Computed values

crystal & space group & functional & remark & ΔE_f [eV/atom] \\
\hline
orthorhombic RhPtCuAl3 & Pmm2 & DFT-PBEsol & - & -0.3 \\
Fe5Pt4Co & P4/mmm & DFT-PBEsol & - & -0.1 \\
trigonal Os2Co3Ge & P-3m1 & SCAN & doubtful & 0.2 \\
rhombohedral In5NAs2Sb2 & R3m & DFT-HSE06 & - & 0.0 \\
trigonal Cd2Al2Te5 & P-3m1 & r²SCAN+D3(BJ) & - & -0.4 \\
monoclinic WSn2S5Se & Cm & vdW-DF-cx & doubtful: it includes the strain energy of another functional's geometry & -0.5 \\
triclinic C12H4N2Te2 & P-1 & PBEsol+D3(BJ) & doubtful: it includes the strain energy of another functional's geometry & 0.4 \\
monoclinic TaNi3 & - & OFR2 & doubtful: it includes the strain energy of another functional's geometry & -0.4 \\